Computed values

HfZr4VN6 [P3m1, no. 156] by N12 (remark: not the ground state; doubtful) → density of states within about 0.4 eV of the Fermi energy 0.465 states/eV per atom
CaAg2Cu4 [I4/mmm, no. 139] by PET-OMAD-S (machine-learned potential) (remark: without LO-TO splitting) → top zone-centre optical mode 265 1/cm
ZnInPS [R3m, no. 160] by r²SCAN (remark: without LO-TO splitting) → top zone-centre optical mode 345 1/cm
Zn3Ir [I4/mmm, no. 139] by HSEsol (remark: without LO-TO splitting) → top zone-centre optical mode 211 1/cm
AgSbSe [C2/m, no. 12] by GGA-PBEsol (remark: without LO-TO splitting) → top zone-centre optical mode 195 1/cm
Al3Ga2Sb2As3 [Cm], +1% biaxial strain in the (001) plane by PET-OMAD-S (machine-learned potential) (remark: without LO-TO splitting) → top zone-centre optical mode 339 1/cm
CsAcTeSe [R3m, no. 160], -0.5% uniaxial deformation along [11-20] by MACE-MPA-0 (machine-learned potential) → E(ε) − E(0) 0.141 meV atom⁻¹, uniaxial stress (tension positive) -0.207 GPa
Pd6SnPb [Fm-3m] by LDA → V/N 15.6 Å³ per atom
Nb2Pb [I4/mmm] by PBEsol+SOC → V/N 19.3 Å³ per atom
TiPd7 [Fm-3m, no. 225], +3% (001) biaxial strain by EAM (force field) (remark: without LO-TO splitting) → top zone-centre optical mode 268 1/cm
BaPtTeO6 [P312, no. 149] by GGA-PBEsol → C13 59.79 GPa, C33 117.7 GPa, C44 36.12 GPa, isotropic Poisson ratio (VRH) 0.327, isotropic aggregate VP 4.788 km/s, polycrystalline transverse sound velocity 2.427 km/s
Ba2AuAs [R-3m, no. 166], at the lattice parameters of Ba2AuP by HSE → calculated lowest direct bandgap 1.079 eV